Simulation summary

Q: What does PBE+D3(BJ) give for trigonal Te (space group P3121) (+1.5% biaxial strain in the (11-20) plane)?
A: The E_strained − E_unstrained is 3.752 meV/atom and the mean in-plane stress σ∥ (positive = tensile) is 1.209 GPa.

Q: What does DFT (PBEsol) give for Cu3NbSe2S2 (space group Cmm2)?
A: The V/N is 20.9 Å³/atom.

Task: estimate the PBE+U result for LiCu2CrF7 (space group C2/c).
Answer: formation energy per atom -2.36 eV atom⁻¹

Q: What does DFT (PBEsol) give for Hg5SSe4 (space group R3m) ([0001] axis strained uniaxially by +2%)?
A: The average transverse strain is -0.627 %.

Task: estimate the DFT (PBEsol) result for Mo3Fe3Sn2 (space group Amm2) ([001] axis strained uniaxially by -1.2%).
Answer: V/N 15.1 Å³/atom

Task: estimate the r2SCAN meta-GGA result for ScAl3N4 (space group Cm).
Answer: density 3.334 g/cm3, mean distance to the closest neighbouring atom 1.914 Å, lattice parameter a 10.05 Å, cell parameter along the b axis 6.452 Å, lattice constant c 7.515 Å and β (conventional cell) 131.9 deg

Q: What does PET-OMat-S (machine-learned potential) give for Co3PdNi3 (space group R3)?
A: The elastic modulus C44 is 68.68 GPa.

Task: estimate the r2SCAN meta-GGA result for Cd2HgSTe2 (space group Imm2) ([001] axis strained uniaxially by -0.8%).
Answer: E_strained − E_unstrained 0.171 meV/atom and uniaxial normal stress (compression negative) -0.166 GPa

Q: What does DFT (PBEsol) give for ZrVSiGe (space group Pmm2) (under 7.5 GPa pressure)?
A: The average DOS within approximately ±0.2 eV of the Fermi level is 0.528 states/eV per atom.

Q: What does r2SCAN meta-GGA give for orthorhombic Ca2Si (space group Pnma) (+3.6% shear strain between [100] and [010])?
A: The frequency of the lowest Γ-point optical mode (negative values denote imaginary frequencies) is 92.45 1/cm.

Task: estimate the PET-OMat-S (machine-learned potential) result for RuCoSi4 (space group R-3m).
Answer: arithmetic mean of the Voigt and Reuss shear moduli 44.74 GPa, E_Hill 122.7 GPa, elastic modulus C11 202.7 GPa, elastic modulus C12 118.4 GPa, elastic modulus C13 143.6 GPa and elastic modulus C33 221.8 GPa

Task: estimate the DFT (PBE) result for Ba3CdSn4O12 (space group Pmm2).
Answer: directional harmonic mean hole mass ⟨1/mh*⟩⁻¹ 1.696 mₑ